Simulation summary

Calculations on Ta3W2CN4 [#156] (in the Ta3Zr2CN4 lattice) with BEEF-vdW yield a density of states within about 0.2 eV of the Fermi level of 0.242 states/eV per atom.

Calculations on Ta4V3 [P6/mmm] with vdW-DF-cx yield a calculated band gap of 0.00 eV.

With DFT (LDA), we obtain for MgMnRu4Ga2 [#123] a net magnetic moment of 0.26 μB per atom.

With PBE+U, we obtain for CsCrV2O7 [#13] a net magnetic moment of 0.27 μB per atom.

Calculations on ZnCuAg3 [#8] with hybrid DFT (HSE06) yield a calculated band gap of 0.00 eV.

Calculations on CoNi7 [Fm-3m] (-0.5% biaxial strain in the (001) plane) with MVS yield a density of states within about 0.2 eV of the Fermi level of 1.389 states/eV per atom, a spin polarisation near the Fermi level of -83.81 % and a largest spin moment on one atom of 1.945 μB.

Calculations on Tl6OSe2 [P-3m1] with MS2 yield a hole mass (harmonic mean over directions) of 0.580 m_e.

Calculations on GeSb2 [Pbam] with rev-vdW-DF2 yield a density of states within about 0.4 eV of the Fermi level of 0.135 states/eV per atom.

Calculations on Gd2S2Te [#164] with DFT (r2SCAN) yield a lowest optical phonon at the zone centre (negative if imaginary) of 72.78 cm⁻¹.

With r²SCAN+D3(BJ)-ATM, we obtain for MgNb5O12 [#5] (remark: doubtful: it includes the strain energy of another functional's geometry) a formation energy of -2.70 eV per atom.

Calculations on Pb2CdSnSe2S2 [#6] with DFT (LDA) yield a calculated band gap of 0.00 eV.

With DFT (PBEsol), we obtain for Re5Ni [P4/mmm] (on the lattice of Mn5Ni) a calculated band gap of 0.00 eV.